First-principles data

HSE run on SnZnCu2SeTe3 (No. 8) finished: cell volume per atom = 28 Å³ per atom
PET-OMat-S (machine-learned potential) run on SnPd5 (No. 12), -1.5% biaxial strain in the (010) plane finished: cell volume per atom = 16 Å³ per atom
GGA-PBEsol run on Hf4GaPbAs6 (I-42m) finished: cell volume per atom = 19 Å³ per atom
HISS run on Ga3NiSc2 (No. 156) finished: cell volume per atom = 17 Å³ per atom